formula  space group  case  method  remark  result
wurtzite-structure AlN with 8.33% of its cation sites occupied by La  -  (0001) film at -1% biaxial strain, one quasi-random Al44La4N48 cell, lowest unconstrained path found for polarization reversal in 48 formula units  LDA  not checked against measurements  polarisation switching barrier 60.0 meV per formula unit
hexagonal Ta2AlC  P63/mmc  Ru diffusing interstitially  PBEsol on r2SCAN geometries  not checked against measurements  in-plane migration barrier, (001) plane 0.44 eV; upper-bound activation energy for migration in three dimensions 8.79 eV; dissolution energy of Ru at the rate-limiting saddle point (reference: bulk ruthenium) 1.92 eV
tetragonal dihafnium silicide (Hf2Si)  I4/mcm  Hf–Si vacancy pair  r²SCAN  not checked against measurements  migration volume along c -4.2 Å^3; Vineyard prefactor of the jump rate, c-axis hop 95 THz; magnitude of the imaginary frequency at the saddle point along c 3.9 THz
gaseous [ZnEtCl]2  -  -  PBE0-D3(BJ)  -  electric dipole moment 0.01 D; highest occupied molecular orbital (HOMO) energy -7.18 eV; theoretical ε_LUMO − ε_HOMO 6.41 eV; zero-point vibrational correction 347.0 kJ/mol; standard absolute molar entropy, 298 K 503 J/(mol K); harmonic wavenumber of the strongest infrared band 3031 cm⁻¹
HCN adsorbed on Ru(0001)  -  -  detailed balance with unit sticking on r2SCAN+rVV10//rev-vdW-DF2  the same calculation in rev-vdW-DF2 missed its lab check on binding energies  desorption rate constant at 200 °C, log10(k/s⁻¹) -7.3; desorption rate constant at 300 °C, log10(k/s⁻¹) -3.1; desorption rate constant at 400 °C, log10(k/s⁻¹) -0.2
Cl-terminated Si(100)-(2×1), one Cl per dimer atom  -  etch step (*O)2(*SiCl)SiCl + HCl(g) → (*O)2SiCl2 + *SiHCl (HCl breaking the Si-Si dimer bond; O inserted in two of its back bonds), 1.18 nm² cell  HSE06-D3(BJ)//r2SCAN+rVV10  r2SCAN+rVV10 missed its lab check on barriers  ΔE‡ relative to the adsorbed state 1.92 eV; saddle-point energy relative to the separated reactants 1.76 eV; activation energy of the reverse reaction 2.41 eV; overall activation barrier (maximum energy increase from any state to a subsequent one) 1.92 eV
cubic zinc sulfide (ZnS)  F-43m  glide on (111) with slip vector 1/2[1-10], in the shuffle set, with 2×10²⁰ free holes per cm³  r²SCAN  not checked against measurements  unstable stacking-fault energy, relaxed only along the normal 977 mJ/m²; normalised shear displacement at the peak of the γ-line, out-of-plane relaxation only 0.5; maximum restoring stress, relaxation along the plane normal only 8.60 GPa
SiHCH3 adsorbed on Si-terminated Mo3Si(110)  -  -  r2SCAN+rVV10//rev-vdW-DF2  the same calculation in rev-vdW-DF2 missed its lab check; some starts fell apart, so it may be short-lived  ΔE_f (vs. CH4(g), SiH4(g), H2(g)) -0.90 eV
bond cleavage in CH3OH* yielding CH2OH* + H* on ε-TaN(10-11) terminated by N atoms  -  -  harmonic transition-state theory on r2SCAN+rVV10//rev-vdW-DF2  the same calculation in rev-vdW-DF2 missed its lab check on barriers  log10 k_fwd (s⁻¹) at 200 °C 4.7; log10 k_fwd (s⁻¹) at 300 °C 5.9; log10 k_fwd (s⁻¹) at 400 °C 6.8; log10 k_b (s⁻¹ per site, unit coverages) at 300 °C -0.2; log10 γ at 300 °C, γ = reaction probability per gas-surface collision 0.0
amorphous Si3N4 film surface with NH2 and NH site densities of 4.3 and 4.3 nm⁻², respectively  -  reaction N-H* + Hf(MeCp)2Me2 → N-Hf(MeCp)2Me* + CH4 (Hf(MeCp)2Me2 = dimethylbis(methylcyclopentadienyl)hafnium) at a full inhibitor layer of acetic acid (bound by AcOH + NH2* → C2H3O2* + NH3; 4.3 per nm²), less one molecule per cell,, 1.16 nm² cell  HSE06-D3(BJ)//r2SCAN+rVV10  not checked against measurements; crowded by its periodic images; its edge-sharing tetrahedra may be unusually reactive; one patch of a glass that a learned potential made; the slab has a lower form  ΔE‡ (from the adsorbed state) 1.93 eV
monoclinic IGZO (InGaZnO4)  P2/m  complex of a Si dopant on a Ga site and a Ga monovacancy, Ga and Zn ordered in rows, charge -1, spin 1/2, about C1 symmetry, nucleus: O with 2 Ga at 1.89 to 2.20 Å and 2 Zn at 1.98 to 1.99 Å, 2.55 Å from the atom with the most spin  HSE06  this charge is never the stable one  ¹⁷O A_iso -25.4 MHz; ¹⁷O axial hyperfine parameter b with A∥ = a + 2b -15.4 MHz; spin density integrated over the atom's Voronoi cell 0.087 electrons; integrated s spin density inside the atomic PAW sphere 0.004 electrons; spin-up minus spin-down p occupation in the atom's PAW sphere 0.079 electrons
clean MgO(100) surface with an adsorbed Ti_4 cluster  -  lowest form found, unreacted with the surface  rev-vdW-DF2  the same calculation in r2SCAN+rVV10 missed its lab check  energy gain per atom on clustering of isolated adatoms (positive if clustering is favourable) 1.56 eV; E_detach (one atom to an isolated adatom) 2.68 eV; E_form per atom (vs. bulk metal) 2.05 eV; cohesive energy per atom of the adsorbed cluster, including its bonding to the surface, vs. free atoms (positive = bound) 3.33 eV; energy required to break up into separate 2- and 2-atom clusters on the surface 2.69 eV
one H atom captured in an O vacancy in a-InGaZnO_x (In:Ga:Zn = 2:1:1)  -  mean over sites  HSE06  a learned potential made the glass; not checked against measurements; leaves out levels buried in the valence band, so may be too shallow; some of its traps are shallow in r2SCAN, and may ionise in a larger cell  occupied Kohn–Sham defect level relative to the CBM, q = -1 -0.72 eV
tetragonal pentatungsten trisilicide (W5Si3)  I4/mcm  hop of a host W atom into an adjacent W vacancy, 3.02 Å jump with fractional vector 0.08, 0.28, -0.25, from the 16k W site to the 4b W site  RPBE  not checked against measurements  migration barrier 3.63 eV; energy barrier for the reverse jump 2.84 eV
amorphous ternary oxide containing indium and zinc in a mole ratio of 1 to 3  -  O atom (bonded to 2 In and 3 Zn; 2.65 Å from the defect) at interstitial H (charge +1; as a hydroxyl; nearest metals Zn at 2.5 Å, In at 2.6 Å, Zn at 2.6 Å, Zn at 2.6 Å and Zn at 2.6 Å)  HSE06 on r2SCAN geometries  such values missed their lab check; a learned potential made the glass  ¹⁷O C_Q -2.04 MHz
heavily doped InAs (F-43m) with 3.7% substitution of As by C ([C] = 6.6×10²⁰ cm⁻³)  -  periodic array of neutral dopants, at the undoped r2SCAN+rVV10 lattice, no spin-orbit coupling  r²SCAN  not checked against measurements  cell volume times rms matrix element of the dopant potential between valence states separated by 0.60 Å⁻¹ and lying 0.28 eV from the band edge 4 eV Å³
amorphous ternary oxide containing indium and zinc in a mole ratio of 1 to 1  -  O atom (bonded to 1 In and 2 Zn; to 2 In and 2 Zn without the defect; 3.45 Å from the defect) at an O vacancy (charge +2; the missing O was bonded to 4 In; nearest metals In at 2.3 Å, In at 2.3 Å, In at 2.3 Å, In at 2.5 Å and In at 3.3 Å)  LAK on r2SCAN geometries  such values missed their lab check; a learned potential made the glass; the structure isn't a minimum in HSE06; includes a lasting rearrangement of the glass  ¹⁷O C_Q 3.79 MHz
monoclinic ZrO2, space group P21/c, doped with yttrium (6.25% of cation sites) and containing 1.56% compensating oxygen vacancies  -  clamped to the polar phase's (001) plane at +3% biaxial strain, in its own lowest orientation, one quasi-random Zr30Y2O63 cell  LDA  not checked against measurements  shortest pseudocubic lattice parameter 5.094 angstrom; middle pseudocubic lattice parameter 5.183 angstrom; longest pseudocubic lattice constant 5.377 angstrom
amorphous In-Ga-Zn oxide (In:Ga:Zn = 1:2:1)  -  O atom (bonded to 1 In and 2 Ga; 2.97 Å from the defect) at an O vacancy holding two H (charge +2; as one H on metal and a hydroxyl; the missing O was bonded to 1 In, 2 Ga and 1 Zn; nearest metals Ga at 1.7 Å, Ga at 2.2 Å, In at 2.4 Å, Zn at 2.5 Å and Zn at 3.6 Å)  r²SCAN  not checked against measurements; a learned potential made the glass; without the cell's charged background, about 0.2 eV higher per unit of positive charge; with the core hole its sign may differ  O 1s binding energy shift without final-state effects, relative to the O average in the defect-free film 0.36 eV; initial-state O 1s core-level binding energy shift relative to the same atom in the defect-free structure 0.03 eV
gaseous YCp⁻  -  doublet, anion of: (cyclopentadienyl)yttrium  ωB97X-D3(BJ)  -  min. Y-C distance (centre to ligand) 2.562 angstrom; largest Y–C separation between centre and ligand 2.677 angstrom
single gas-phase pair of neutral Al and Bi atoms  -  lowest electronic state found  scalar-relativistic r2SCAN  -  highest occupied orbital eigenvalue ε_H at 1.2 Å -6.69 eV; highest occupied orbital eigenvalue ε_H at 1.3 Å -6.51 eV; highest occupied orbital eigenvalue ε_H at 1.4 Å -6.33 eV; highest occupied orbital eigenvalue ε_H at 1.5 Å -6.15 eV; highest occupied orbital eigenvalue ε_H at 1.6 Å -5.96 eV; highest occupied orbital eigenvalue ε_H at 1.8 Å -5.60 eV
the gas-phase dissociative ionization e⁻ + CF3SF5 → SF5CF2 + F⁺ + 2 e⁻  -  parent molecule: trifluoromethylsulfur pentafluoride  PBE0-D3(BJ)//ωB97X-D3(BJ)  not checked against measurements  thermochemical onset at 0 K 22.50 eV
baddeleyite-type hafnium oxide  -  complex of a Si dopant on a Hf site and a Cu interstitial defect, in its lowest form at each charge  r²SCAN  the supercell may bias an open shell's anisotropy; not checked against measurements  lowest principal value of the defect elastic dipole, q = +2, Fermi energy at the valence-band maximum (expansion positive) -13.1 eV; middle principal elastic dipole moment at charge +2, Fermi level at VBM (sign convention: positive expands the crystal) 2.6 eV; P_1 in the +2 charge state for E_F = E_v (elastic dipole principal values ordered P_1 ≥ P_2 ≥ P_3, positive for dilatation of the crystal) 9.2 eV
bare SrO-terminated tetragonal SrTiO3(001)  -  etch step CH2F2(g) → CH2F (on 1 O and 1 Sr) + F (on 2 Sr) (CH2F2 breaking its C-F bond), 1.21 nm² cell  transition-state theory on rev-vdW-DF2//r2SCAN+rVV10  not checked against measurements  common logarithm of the reaction frequency per free site in s⁻¹ at 25 °C, gas supplied at 1 Torr -19.9; common logarithm of the reaction frequency per free site in s⁻¹ at 250 °C, gas supplied at 1 Torr -10.6; common logarithm of the reaction frequency per free site in s⁻¹ at 600 °C, gas supplied at 1 Torr -5.4; log10 of the rate constant (s⁻¹) from the adsorbed state at 25 °C -16.3; log10 of the rate constant (s⁻¹) from the adsorbed state at 250 °C -4.0; log10 of the rate constant (s⁻¹) from the adsorbed state at 600 °C 2.6
aqueous cleavage of the Si-Si bond of SiH(OH)-SiH2 in the ring SiH(OH)(SiH2)3 (a cluster model of amorphous silicon) by water  -  3 further explicit waters, in pure water, direct path with no adduct  DLPNO-CCSD(T)/CBS//B3LYP-D4 plus ωB97M-V/SMD solvation  this method missed its lab check  effective activation Gibbs energy at 25 °C (maximum rise above the lowest preceding minimum, reactants included) 75.3 kJ/mol; log10 of the per-bond transition state theory rate in s⁻¹ at 25 °C in pure H2O -0.4
reaction MoH2(EtCp)2* + O* → MoH2(cyclo[C(CH2CH2)CHCHCHCH])(EtCp)* + OH* on Mo(110)  -  -  harmonic transition-state theory on r2SCAN+rVV10//rev-vdW-DF2  the same calculation in rev-vdW-DF2 missed its lab check on barriers  log10 of the forward rate constant in s⁻¹ at 200 °C, per site at unit coverages -10.9; log10 of the forward rate constant in s⁻¹ at 300 °C, per site at unit coverages -6.8; log10 of the forward rate constant in s⁻¹ at 400 °C, per site at unit coverages -3.9; log10 k_b (s⁻¹ per site, unit coverages) at 300 °C -0.9
NH3 adspecies on the Si termination of tetragonal MoSi2(112)  -  -  rev-vdW-DF2  -  shortest adsorbate-to-substrate N–Si bond distance 2.02 angstrom; adsorbate N–H bond length 1.03 angstrom
polar o-Hf0.5Zr0.5O2 with 6.25% of the cations replaced by Sc and 1.56% of the O sites left vacant as compensation  -  stress-free, one quasi-random Hf15Zr15Sc2O63 cell, single domain, axis 1 the long one and 3 along the polarization as counted from fluorite  r²SCAN  not checked against measurements  piezoelectric stress constant e33 -1.17 C m⁻²; piezoelectric stress constant e31 -1.58 C m⁻²; piezoelectric stress constant e32 -1.50 C m⁻²; piezoelectric stress constant e15 -0.25 C m⁻²; piezoelectric stress constant e24 0.66 C m⁻²
hydroxylated alpha-phase Al2O3 (0001) with 15.3 × 10¹⁴ bridging OH groups per cm²  -  C atom (in C3H8HfN; bonded to 3 H and N) of the adsorbed product of the step O-H* + (O)2Hf(NEtMe)2* → (O)3Hf(NEtMe)* + HNEtMe (earlier: Hf(NEtMe)4 binds at O-H and loses NEtMe as HNEtMe, then the grafted group loses NEtMe as HNEtMe to another O-H), coverage 0.73 per nm²  PBEsol ΔSCF on r2SCAN+rVV10 geometries  not checked against measurements; the product may have lower forms  C 1s BE shift with respect to C attached to 3 H and one N in gas-phase tetrakis(ethylmethylamino)hafnium -0.97 eV
a-SiO2 with a surface OH coverage of 4.1 per nm²  -  reaction O-H* + Mo(PhEt)2 → O-Mo(PhEt)(PhEt·H)* (Mo(PhEt)2 = bis(ethylbenzene)molybdenum) at a full inhibitor layer of (dimethylamino)trimethylsilane (bound by SiMe3(NMe2) + H* → SiC3H9* + C2H7N; 2.8 per nm²), less one molecule per cell,, 1.45 nm² cell  r2SCAN+rVV10  not checked against measurements; one patch of a glass that a learned potential made; the slab has a lower form  reaction energy from the separated reactants to the adsorbed products -0.07 eV
InGaZnO4:Si (R3m) at a doping concentration of 7.7×10²⁰ cm⁻³ (6.25% of In replaced)  -  crystal with Ga and Zn in separate layers, periodic array of neutral dopants, at the undoped r2SCAN lattice, no spin-orbit coupling  r²SCAN  not checked against measurements  Fermi energy referenced to the CBM (RBA, dopant-free host, same electron density) 1.000 eV; DOS(E_F) of the pristine host under equivalent rigid-band electron doping 1.5e+21 per eV per cm³
COOH adsorbed on Si-terminated C54-TiSi2(111)  -  -  RPBE//rev-vdW-DF2  the same calculation in rev-vdW-DF2 missed its lab check  ΔE_f (vs. H2O(g), CH4(g), H2(g)) 2.57 eV